[optB88-vdW] monoclinic WNbS2Se2 (Cm, monoclinic), two-dimensional crystal, 1 monolayer: energy of cleavage = 0.46 J m⁻²
[HSE] chalcopyrite GaCuTe2(110) surface, 8.6 Å thick film: ionization potential = 5.34 eV
[GGA-PBE] Pt2Y (Fd-3m), neutral N interstitial, 24-atom cell, Y-rich (remark: doubtful: it includes the strain energy of another functional's geometry): formation enthalpy = 1.82 eV
[HSEsol] NaYF4 (sodium yttrium fluoride), film, in (11-20) orientation,, parent-cubic {110} orientation, thickness of about 8 Å, with replacement of the outermost yttrium by thallium: calculated E_g = 5.42 eV